First-principles data

When an I dopant on a Se site (next to 6 Pb) in Mg1 Pb2 Se3 (P-3m1) (sublattice concentration 1/12) is calculated with r2SCAN, the lattice parameter a is 4.177 Å, the lattice constant c is 10.76 Å, the average distance from the dopant site to its 6 nearest neighbors is 3.263 Å and the ΔV/V (per-atom volumes) is 2.350 %.